Compound, Space group, Case, Method, Remark, Volume [Å³/atom]
orthorhombic ordered MgMnSn0.5Si0.25Ge0.25, Imm2, -, PBEsol, -, 17.2
cubic Zr2VMo, Fm-3m, -, BEEF-vdW, not the ground state, 19.1
rhombohedral ordered BeHgSe1.5Te0.5, R3m, -, N12, -, 24.1
orthorhombic Mn2FeNi, Pmm2, at 6 GPa, MEAM (force field), -, 11.5